Crystal; Case; Theory; Remark; Result
fluorinated ZnO(10-10) in the wurtzite structure, 11.9×10¹⁴ F/cm²; reaction Zn* + 2 F* + Hacnac(g) → Zn vacancy + ZnF(acnac)(g) + HF(g) (acnac = 4-iminopent-2-en-2-olate) at a top Zn atom (originally bonded to 4 F and 1 O), 1.34 nm² supercell; rev-vdW-DF2//r²SCAN+rVV10; "r2SCAN+rVV10 missed its lab check on which materials etch; the surface is metastable, as it has a lower form"; overall reaction energy, normalised to the number of atoms removed 1.76 eV
a-HfO2 with an OH site density of 6.7 sites/nm²; reaction O-H* + APTES → O-Si(OEt)2(C3H8N)* + EtOH (APTES = (3-aminopropyl)triethoxysilane), cell footprint 1.19 nm², gas pressure set to 10 Pa; transition-state theory on ωB97M-V//r²SCAN+rVV10; "not checked against measurements; one patch of a glass that a learned potential made; with estimated vibrations"; "k_B T² d ln k_des/dT for the gaseous product at 250 °C 0.63 eV; log10 of the first-order rate constant for desorption of the gaseous product in s⁻¹ at 250 °C 10.2"
Rh-on-Rh(111) thermal ALD with (C2H5C5H4)Rh(CO)2 dosed before H2O in each cycle; doses: 10 Pa for 2 s then 100 Pa for 10 s, with 5 s purges; a mean-field microkinetic model on r²SCAN+rVV10//rev-vdW-DF2 (worse than guessing on published processes); "this model missed its lab check; the model has no sink for the precursor's carbon, so any that stays limits growth; the slab's lower magnetic state isn't used; near this end, the cycles swing, perhaps falsely, and their mean is taken"; bottom of the ALD process temperature window, scan of 50–400 °C 400 °C
amorphous indium gallium oxide (3:1 In:Ga) with one O replaced by N; O site with d(O–Ga) = 1.91 Å and d(O–In) = 2.20, 2.21, 2.33 Å in the defect-free cell; HSE06 (relaxed in HSE06); "a learned potential made the glass; not checked against measurements, and a related check on crystals missed; one site in one model"; "energy of the oxygen vacancy filling reaction with half a molecule of N2 (defect charge 0 unfilled and -1 filled, Fermi level at the conduction band minimum, negative if favoured) -0.21 eV; energy of the oxygen vacancy filling reaction with half a molecule of N2 (defect charge +2 unfilled and -1 filled, Fermi level at the conduction band minimum, negative if favoured) 0.59 eV"
gas-phase reaction CoBr3 → CoBr2 + Br; -; PBE0-D3(BJ); -; "bond strength as the dissociation enthalpy at T = 298 K 138.7 kJ mol⁻¹; reaction entropy at a temperature of 298 K and a pressure of 1 bar 113 J/(mol K)"
(101)-oriented alpha-cristobalite SiO2 with 4.9 Q3 Si-OH surface sites per nm²; "gain peak (mostly the O-H stretch of OH bonded to Hf; the higher in wavenumber of 2 such) in the infrared difference spectrum (after less before, reacting groups only, field normal to the surface, 20 cm-1 line width) of the step Hf-O-H* + SiCl4 → Hf-O-SiCl3* + HCl (earlier: HfCl4 binds at O-H and loses Cl as HCl, then H2O replaces the grafted group's Cl with OH, releasing HCl (three times)), 1.6 nm² surface cell"; r²SCAN+rVV10; "not checked against measurements; the product may have lower forms"; IR band strength gained per cell, quoted for a single line with the same peak height 6.5 km/mol
gas-phase reaction CH3CH(CH3)NCHCHNH → CH3CHCH2 + NHCHCHNH; -; rev-vdW-DF2//PBE0-D3(BJ); not checked against measurements; molar enthalpy of reaction at 298 K 95.3 kJ mol⁻¹
the gas-phase dissociative electron attachment e⁻ + SiH3(iBu) → SiH3 + iBu⁻; -; B2GP-PLYP-D3(BJ)//ωB97X-D3(BJ); not checked against measurements; E_th (thermochemical, 0 K) 3.56 eV